- tetragonal CaB$_{2}$C$_{2}$ (space group I4/mcm): SevenNet-0 (machine-learned potential) formation energy -0.4 eV per atom
- trigonal PbSbAsO$_{6}$ (space group P312): PBEsol formation energy -1.4 eV per atom
- monoclinic ordered TiSi$_{0.5}$Ge$_{0.5}$ (space group C2/m): r2SCAN (remark: doubtful: it includes the strain energy of another functional's geometry) formation energy -0.5 eV per atom
- monoclinic NbAsBr (space group Cm): LDA (remark: doubtful: it includes the strain energy of another functional's geometry) formation energy -0.6 eV per atom